Formula  Space group  Case  Functional  Remark  Result
TiSi₂  Fddd  vacancy-mediated migration of Be, substitutional on the Si site, paired with a Si vacancy, a < b < c setting, chemical potentials limited by the elemental phases or spontaneous vacancy formation, competing compounds neglected  optB86b-vdW on r²SCAN geometries  the same calculation in r2SCAN missed its lab check; diffusion in real samples may be far faster  activation energy of diffusion with equilibrium vacancies, Ti-rich 2.36 eV; activation energy of diffusion with equilibrium vacancies, Si-rich 3.19 eV
N₂H₄(ad) → NH₂NH(ad) + H(ad) on EtCp/Rh(211) (EtCp precoverage 1.7 × 10¹⁴ cm⁻²)  -  periodic surface cell of 1.78 square nanometres  rev-vdW-DF2  this method missed its lab check on clean surfaces' barriers  forward barrier Ea,fwd, referenced to the adsorbed reactant 0.66 eV; reverse barrier referenced to the products adsorbed separately 1.04 eV
extra Ge atom in organosilicate glass (SiCOH) with one methyl group to each Si  -  net charge +1, Fermi energy at midgap, cell average over ground-state sites  r²SCAN+rVV10 on r²SCAN geometries  not checked against measurements; the glass is a bond-switching model  solution energy relative to bulk Ge 3.37 eV; E_sol vs. isolated Ge atom -0.69 eV
gallium zinc oxide (amorphous, 2 Ga per 1 Zn)  -  O atom (bonded to 3 Ga; to 2 Ga and 2 Zn without the defect; 1.74 Å from the defect) at an O vacancy (charge +2; the missing O was bonded to 3 Ga; nearest metals Ga at 2.0 Å, Ga at 2.5 Å, Ga at 3.1 Å, Ga at 3.5 Å and Ga at 3.5 Å)  DFT-r2SCAN  not checked against measurements; a learned potential made the glass; without the cell's charged background, about 0.2 eV higher per unit of positive charge; with the core hole its sign may differ  O 1s BE shift (initial state only) vs. mean O BE of the defect-free film 0.10 eV; initial-state O 1s core-level shift (CLS) from the same atom's binding energy in the pristine structure 0.15 eV
CdTe  F4̄3m  decohesion between adjacent (100) planes, cleavage between adjacent Te and Cd planes spaced 1.64 Å apart  DFT-r2SCAN  may depend on the slab's thickness  unrelaxed cleavage energy at full separation 2.275 J m⁻²
cerium-doped ZrO₂ in the polar Pca2_1 phase, Ce on 12.5% of cation sites  -  (001) thin film, in-plane biaxial strain 0%, one Zr₂₈Ce₄O₆₄ quasirandom supercell, homogeneous ferroelectric switching along the Pbcm path in which O²⁻ penetrates the cation planes  DFT (LDA)  the same calculation in r2SCAN+rVV10 missed its lab check; real films switch at far lower fields  intrinsic Ec from the steepest slope of the path (forward) 13.9 MV/cm; intrinsic coercive field from the maximum slope of the switching path, backward 13.6 MV/cm
Ga–O bond cleavage in the gallium silicate cluster model Ga(OH)₂(H₂O)–OSi(OH)₃ by aqueous H₂O₂ with the reagent's O–O bond left intact  -  explicit solvation by 3 further H2O, 1 mol dm⁻³ etchant, mechanism in which the metal first coordinates the new ligand  ωB97M-V/C-PCM//B3LYP-D4  this method missed its lab check; the metal has fewer neighbors than in many solids, so may react far more easily than its film; the metal may hold too few waters; ωB97M-V's barriers on metals are below measured ones; forms with a further bridge, which can be much lower, were left out  largest free energy barrier at 25 °C measured from the reactants or any preceding minimum 40.4 kJ mol⁻¹; log10(k_Eyring/s⁻¹) per bond at 25 °C with 1 mol/L etchant 5.7
indium gallium oxide (amorphous, 3 In per 1 Ga)  -  O atom (bonded to 4 In; 2.96 Å from the defect) at an O vacancy (charge +2; the missing O was bonded to 3 In; nearest metals In at 2.5 Å, In at 2.6 Å, In at 2.9 Å, Ga at 3.1 Å and In at 3.2 Å)  DFT-r2SCAN  such values missed their lab check; a learned potential made the glass; includes a lasting rearrangement of the glass  ¹⁷O QCC (C_Q) -3.57 MHz; electric field gradient asymmetry parameter 0.43
Cu on Mo at the coincident-site interface of tetragonal MoSi₂ (110) and β Si₃N₄ (0001)  -  solute coverage 1 atom per 0.53 nm², 3:1 coincidence cell, 29.9° rotation, Si₃N₄ strained 3.1% and 2.8%  RPBE  not checked against measurements; an idealized interface, with no sites tried inside the Si3N4  minimum segregation energy over all sites, relative to a substitutional site in bulk MoSi₂ (negative if bound) -3.08 eV
slab of Si₀.₅Ge₀.₅(100)-(2×1) with one Cl at each end of every surface dimer  -  recoil ejection of GeCl from the surface, kick 50° from the outward normal at a random open azimuth to the group GeCl as a whole, which has 2 Ge-Ge and 1 Ge-Si bonds to the surface and whose Ge lies 2.05 Å below the highest atom, 1.22 nm² cell at 0 K  DFT-r2SCAN  Bader's method divides the host's own bonds unreliably  q_Bader of the kicked Ge (before the kick) 0.40 e; avg. Bader charge (bonded Ge neighbors, pre-kick) -0.20 e; avg. Bader charge (bonded Si neighbors, pre-kick) 0.89 e
amorphous In-Ga-Zn oxide (In:Ga:Zn = 3:2:1)  -  In atom (bonded to 6 O; 3.83 Å from the defect) at an O vacancy holding one H (charge +1; as H on metal; the missing O was bonded to 2 In and 1 Ga; nearest metals In at 1.9 Å, In at 2.1 Å, Ga at 2.7 Å, Ga at 3.1 Å and Ga at 3.4 Å)  DFT-r2SCAN  not checked against measurements; a learned potential made the glass; without the cell's charged background, about 0.2 eV higher per unit of positive charge; with the core hole its sign may differ  In 1s BE shift (initial state only) vs. mean In BE of the defect-free film 0.05 eV; initial-state In 1s core-level shift (CLS) from the same atom's binding energy in the pristine structure 0.00 eV
indium zinc oxide (amorphous, 1 In per 2 Zn)  -  O atom (neighbours Zn at 1.91 Å (which has 3 O), Zn at 1.95 Å (4 O), Zn at 2.00 Å (4 O), Zn at 2.07 Å (5 O); 2.73 Å from the defect) at an O vacancy (charge 0; the missing O was bonded to 1 In and 3 Zn; nearest metals In at 1.9 Å, Zn at 2.0 Å, Zn at 2.5 Å, Zn at 2.6 Å and Zn at 3.3 Å), broadening of 1 eV, energy axis shifted so the ZnO peak matches experiment  r²SCAN with half a core hole  such values missed their lab check; a learned potential made the glass; the structure isn't a minimum in HSE06; includes a lasting rearrangement of the glass  oxygen K-edge XAS onset (0.25 Mb cross-section threshold) 532.00 eV; spectral centroid Ec of the oxygen K-edge absorption in the range 528 to 548 eV 538.87 eV; photon energy of the 1st of 3 absorption maxima at the oxygen K edge 535.0 eV; O K-edge XAS peak position (peak 2 of 3) 536.9 eV; E_peak (O K-edge absorption, peak 3 of 3) 540.8 eV
an N dangling bond (backed by two Si) with Se in place of the N near the interface of nitrided SiO2 on Si0.75Ge0.25(110) strained to Si  -  0.2 Å into the Si0.75Ge0.25 from interface 2  DFT-HSE06  one site in one model; the defect moves or rebonds away from this site; not checked against measurements  passivation reaction energy (negative if exothermic) exchanging atoms with trigonal Se and N2 molecules (Fermi level at mid-gap of Si0.75Ge0.25) 0.73 eV
reaction 5 Mo(CO)6(g) + 3/2 Si2Cl6(g) + 9/2 H2(g) → Mo5Si3(s) + 30 CO(g) + 9 HCl(g)  -  -  rev-vdW-DF2  this method missed its lab check, putting depositions too far uphill  reaction energy from total electronic energies 28.85 eV; free energy change of the reaction at 200 °C, 1 bar of each gas 7.91 eV; free energy change of the reaction at 300 °C, 1 bar of each gas 3.89 eV; free energy change of the reaction at 400 °C, 1 bar of each gas -0.06 eV
amorphous Si₂N₂O with surface densities of 1.7 NH₂, 3.4 OH and 3.4 NH per nm²  -  surface Si atom (bonded to 3 O, and to O of the adsorbate; 1.9 Å below the adsorbate-free surface's top heavy atom) beside reacted CF3COOH (inserted into a surface Si-N bond), areal coverage of 0.85 per square nanometer  r²SCAN ΔSCF on r²SCAN+rVV10 geometries  its lab check passed, but had no case like this; one small patch, and a learned potential made the glass; the surface is metastable, as it has a lower form; other products may be lower  Si 2p3/2 core ionization energy (relative to the vacuum level of the surface with no adsorbate, calibrated using one experimental peak) 107.51 eV; Si 2p3/2 relative binding energy (substrate line set to zero) 0.84 eV; Si 2p3/2 initial-state shift vs. the substrate line 0.40 eV; final-state (screening) contribution to the Si 2p3/2 binding energy shift from the substrate line 0.44 eV
thermal ALD cycle WOF₄ / purge / HCOOH / purge for W on W(110)  -  doses: 10 Pa for 2 s then 100 Pa for 10 s, with 5 s purges  a mean-field microkinetic model on optB88-vdW//rev-vdW-DF2 (worse than guessing on published processes)  this model missed its lab check; saturation is unsure, as dense layers rebuild the surface; no growth of W, with solid C favoured; that may be false, as this functional puts deposition too far uphill; the outcome rests on a by-product's vapour pressure, which is very unsure  net W growth per cycle at 200 °C 0.00 atoms/nm²
aqueous H₂F₃⁻ cleavage of the Si-O bond of Si(OH)₂-O in a Si(OH)₂O(SiH₂O)₄ ring cluster for SiO₂  -  3 added explicit waters, c(etchant) = 1 mol/L, along the associative path  r²SCAN-D4/SMD//B3LYP-D4  this method missed its lab check  G(reactant complex) − G(separated reactants) at 25 °C -3.3 kJ mol⁻¹; Gibbs free energy of the first transition state (Si-F bond formation and H transfer) relative to the separated reactants at 25 °C 29.8 kJ mol⁻¹; free energy ΔG of the reaction intermediate referenced to infinitely separated reactants (adduct, 25 °C) 14.5 kJ mol⁻¹; ΔG(TS2, Si–O cleavage + 2 H transfers) vs. separated reactants at 25 °C 26.9 kJ mol⁻¹; free energy of the product complex with respect to the isolated reactants at 25 °C -10.7 kJ mol⁻¹
HfO₂ (polar orthorhombic Pca2₁) doped with Mg on 6.25% of the cation sublattice and charge-balanced by vacancies on 3.12% of O sites  -  (111) layer under equibiaxial strain of +2%, one Hf₃₀Mg₂O₆₂ special quasi-random cell, domain-wall-free polarization reversal through the tetragonal phase  r²SCAN+rVV10  the tetragonal structure is distorted  anion switching displacement relative to the cations (mean) 0.468 Å; average effective charge carried by an anion during switching -1.96 e
N vacancy with added H and F near the interface of Al2O3 on GaN(0001)  -  interface 1 (Al₂O₃ on Ga-polar GaN(0001)), 1.5 Å into the GaN  DFT-r2SCAN  one site in one model; the defect moves or rebonds away from this site; includes a wider rearrangement of the stack; its depth differs with its charge; not checked against measurements  passivation energy relative to molecular H₂ and F₂, EF at GaN mid-gap, negative when exothermic -3.08 eV; passivation reaction energy (negative if exothermic) from HF (Fermi level at mid-gap of GaN) -0.27 eV
freestanding ZrO₂ membrane with (110) faces and 6 cation layers, derived from the tetragonal P42/nmc polymorph  -  indexed in a 3.6 × 3.6 × 5.2 Å basis, double-sided HCl adsorption, 1 per side per 26 Å² cell  HSE06 on r²SCAN+rVV10 geometries  not checked against measurements; it may have no barrier to the lower form; sensitive to the arrangement of H; only metastable; the k-mesh can miss a band edge  surface ionization potential on the side where the vacuum level lies higher 7.88 eV; ionisation potential referenced to the lower of the two faces' vacuum levels 7.74 eV; electron affinity Eea of the termination with the higher vacuum energy 2.96 eV; lower-vacuum-level-side electron affinity 2.82 eV; computed VBM–CBM gap (counting any surface states) 4.9 eV
F-terminated m-HfO₂(1̄11) (18.3 F nm⁻²)  -  reaction Hf* + 4 F* + 4 CH3SH(g) → Hf vacancy + Hf(SCH3)4(g) + 4 HF(g) at a top Hf atom (originally bonded to 6 F; already out on the surface, 6.3 Å from its lattice site), rebuilt surface geometry, in-plane cell area 1.31 nm²  r²SCAN+rVV10  this method missed its lab check on which materials etch; the surface has many rebuilt forms, and lower ones may exist; the surface is metastable, as it has a lower form  ΔE_rxn per atom removed (overall reaction) 6.21 eV
otherwise H-terminated 4H-SiC(0001̄) with bilayer steps  -  reaction SiH2Cl* + H* → SiH2* + HCl(g) (elimination from an adsorbed fragment; the group's Cl leaves with the other site's H, and its Si atom bonds to that site) at an atom of a step's edge and a top atom bonded to it (Si-SiH2Cl and C-H), 2.62 nm² simulation cell  transition-state theory on ωB97M-V//r²SCAN+rVV10 with a CCSD(T) cluster correction  not checked against measurements  log10(k/s⁻¹) at 1100 °C 1.7; log10(k/s⁻¹) at 1350 °C 3.4; log10(k/s⁻¹) at 1600 °C 4.7
SiBr₂I₂* → SiBrI₂* + Br* step on ZrSi₂(021) with Si termination and axes c < a < b  -  -  r²SCAN+rVV10//rev-vdW-DF2  not checked against measurements  ΔE of reaction with adsorbates at infinite separation -1.89 eV
AlN  P6₃mc  knocked-on aluminum atom, wurtzite phase, recoil atom with 4 N bonds, 192-atom simulation cell, 0 K, recoil direction [-0.52 1 -0.48 0.13] at 41° to a bonded neighbour, trajectory missing the Al atom 3.1 Å ahead by 0.4 Å, one trajectory, 61.6 eV recoil  HSE06 on r²SCAN geometries  not checked against measurements  trajectory's peak potential energy above that of the defect-free crystal 46.82 eV